Calculated properties

DFT (r2SCAN) predicts that an O atom (bonded to 2 In and 2 Zn; 3.35 Å from the defect) at an O vacancy holding one H (charge +1; as H on metal; the missing O was bonded to 1 In, 1 Ga and 1 Zn; nearest metals Ga at 1.8 Å, Zn at 2.1 Å, In at 2.4 Å, Zn at 3.0 Å and Ga at 3.5 Å) in a-InGaZnO4 (remark: such values missed their lab check; a learned potential made the glass; includes a lasting rearrangement of the glass) has a NQCC C_Q for ¹⁷O of 2.03 MHz and an EFG asymmetry parameter η of 0.53.